Simulation summary

[r2SCAN+rVV10] SrO-terminated tetragonal SrTiO3(001), initially clean, with 0.8 HF nm⁻² adsorbed, 1.21 nm^2 surface supercell (remark: from a provisional projection): mean ICOHP of the intact back bonds to Sr, Ti before the modification (surface O bonded to 1 H of the added atoms) = -1.90 eV, mean ICOHP of the intact back bonds to Sr, Ti after the modification (surface O bonded to 1 H of the added atoms) = -0.96 eV